Simulation summary

Within HISS, a slab model of the (001) surface of hafnium zirconium copper silicide HfZrCuSi₄ (thickness: approx. 7 Å, indexing: ordered cell, substitution: Ag for outermost Cu) is found to have a N(E) within ~0.2 eV of EF of 0.230 states/eV per atom. cubic Ta-W-Mo compound TaW₂Mo (space group F-43m) was studied in HSE (remark: doubtful: it includes the strain energy of another functional's geometry), where its heat of formation equals -0.1 eV atom⁻¹. A neutral Ir vacancy (site 1 of 2) in NbWIr6 (space group P-6m2) (24-atom cell) was studied in r²SCAN, where its N(E) within ~0.4 eV of EF equals 0.469 states/eV per atom. Within r²SCAN, monoclinic La₆As₂S (space group C2/m) is found to have an average distance d_avg from La to the 2 nearest atoms of 3.031 Å. Within r²SCAN+rVV10, tetragonal palladium telluride Pd₂Te (space group I4/mmm) is found to have a V/N of 18 Å^3/atom. orthorhombic Ti-Ru-Ir compound Ti₆Ru₅Ir (001) (space group Immm) (6.5 Å thin film) was studied in r²SCAN+SOC, where its vacuum work function equals 4.6 eV. A neutral Sc vacancy (V_Sc) in rhombohedral scandium zinc bismuth oxide ScZn₂BiO₆ (space group R3) (40-atom cell, μi = μi(pure element)) was studied in r²SCAN, where its defect formation energy equals 14.2 eV. Within AM05, P substituting for Se (next to 4 Cd) in BeCd4Se5 (space group I-4) (1 in 15) is found to have a computed max. energy gap near EF of 0.964 eV and a computed energy separation between the highest filled and lowest empty states of 0.000 eV. Within r²SCAN, monoclinic CsTlTeSe₂ (010) (space group C2/m) (8.1 Å thin film) is found to have a surface energy of 0.3 J m-2. A slab model of the (100) surface of Sr-Au-Zn compound SrAu₅Zn (roughly 11 angstroms thick) was studied in GGA-PBEsol, where its vacuum work function equals 4.6 eV. Ge incorporated on the Ga sublattice (Ge_Ga) in tetragonal Ti-Co-Pd-Ga compound TiCoPdGa (space group I-4m2) (substitution level 1/8) was studied in HISS, where its N(E) within ~0.4 eV of EF equals 0.306 states/eV per atom. Within r²SCAN+SOC, a neutral Te vacancy (V_Te) (5-fold site) in monoclinic Sc₄AsTe₄ (space group C2/m) (27-site supercell) is found to have a N(E) within ~0.4 eV of EF of 0.449 states/eV per atom. Within GGA-PBEsol, a neutral S vacancy (V_S) (next to 1 Cd, 1 Mg and 2 Zn) in rhombohedral magnesium cadmium zinc sulfide MgCdZn₄S₆ (space group R3) (48-atom cell, μi = μi(pure element)) is found to have a defect formation energy of 2.9 eV. Bi incorporated on the Te sublattice (Bi_Te) (site 1 of 2) in monoclinic Y₄SiGeTe₂ (space group P2/m) (substitution level 1/8) was studied in r²SCAN, where its N(E) within ~0.4 eV of EF equals 0.276 states/eV per atom. Within HSE, a neutral In vacancy (V_In) (site 4 of 4) in tetragonal Ca-La-In compound CaLa₂In₉ (space group P4/mmm) (24-atom cell, μi = μi(pure element)) (remark: doubtful: it includes the strain energy of another functional's geometry) is found to have a defect formation energy of 1.1 eV. Measurements on V2O3 (R-3c) find an ordered moment of 1.2 μB (for V). Within GGA-PBEsol, karelianite (V₂O₃) is found to have a N(E) within ~0.4 eV of EF of 0.513 states/eV per atom, a spin polarization near the Fermi level of 22.97 % and a maximum atom-resolved spin moment of 0.870 μB. Within rSCAN, orthorhombic calcium magnesium sulfide CaMgS₂ (001) (space group Cmcm) (13.7 Å thin film) is found to have an E_vac − E_CBM of 1.8 eV. Within PET-OMAD-S+D3(BJ) (machine-learned potential), monoclinic Cu₂ZrSSeTe (space group C2/m) is found to have a heat of formation of -0.7 eV atom⁻¹. orthorhombic Ba₆Au₃Sb₂As (space group Immm) was studied in r²SCAN (remark: doubtful), where its hole effective mass (harmonic mean over directions) equals 0.569 m₀. Within GGA-PBEsol, tysonite-type BiF₃ (0001) (7.2 Å thin film) is found to have a surface energy of 0.3 J m-2. The (100) surface of MgPdGa (space group I4mm) (6.5 Å film) was studied in MACE-MPA-0 (machine-learned potential), where its surface energy equals 1.1 J m-2. trigonal Sc-Cu-Ga compound Sc₂CuGa₃ (space group P3m1) was studied in GGA-PBEsol, where its bulk modulus K equals 96 GPa. Within HSEsol, the (10-11) surface of Cr2Pd2C (space group R-3m) (4.8 Å film) (remark: doubtful) is found to have a vacuum work function of 4.5 eV. A Ta substitutional (Ta_Fe) in bcc Fe (3.12% Ta doping) was studied in r²SCAN, where its N(E) within ~0.4 eV of EF equals 0.706 states/eV per atom, its spin polarization near the Fermi level equals -34.98 %, its net spin magnetic moment per cell equals 75.82 μB and its maximum atom-resolved spin moment equals 2.687 μB. Ga incorporated on the Zn sublattice (Ga_Zn) in tetragonal Rh-Pt-Zn compound RhPt₃Zn₄ (space group P4/mmm) (substitution level 1/16) was studied in HSE, where its substitutional energy equals -0.2 eV. A two-dimensional crystal of monoclinic Hf₂TiSe₄Te₂ (space group Cm) (2 layers thick) was studied in r²SCAN+D3(BJ), where its cleavage energy Ecl equals 0.4 J m-2. Within BLYP, tetragonal Cs-Ga compound Cs₂Ga₃ (space group I4/mmm) (remark: doubtful: it includes the strain energy of another functional's geometry) is found to have a heat of formation of -0.2 eV atom⁻¹. Within GGA-PBEsol, Mn incorporated on the Cu sublattice (Mn_Cu) in tetragonal Ti-Ru-Cu compound Ti₃Ru₂Cu (space group P4/mmm) (substitution level 1/4) is found to have a N(E) within ~0.4 eV of EF of 0.603 states/eV per atom. cubic Sc-Ni compound ScNi (110) (space group Pm-3m) (8.8 Å thin film) was studied in GGA-PBEsol, where its N(E) within ~0.2 eV of EF equals 0.640 states/eV per atom. A neutral Ni vacancy (V_Ni) (16-fold site) in cubic Ta-Ni compound TaNi₅ (space group F-43m) (24-atom simulation cell, Ni-rich chemical potentials) was studied in HSE (remark: doubtful: it includes the strain energy of another functional's geometry), where its defect formation energy equals 1.9 eV. Within vdW-DF2, Sc incorporated on the Bi sublattice (Sc_Bi) in trirutile-type MgBi₂O₆ (substitution level 1/8) (remark: doubtful: the moment doesn't fit the electron count, so bands are partly filled on this k-mesh) is found to have a net spin magnetic moment per cell of 0.889 μB and a maximum atom-resolved spin moment of 0.268 μB. trigonal barium copper oxide BaCuO₂ (10-10) (space group P3₁21) (16.3 Å thin film) was studied in MACE-MPA-0 (machine-learned potential), where its surface energy equals 0.7 J m-2.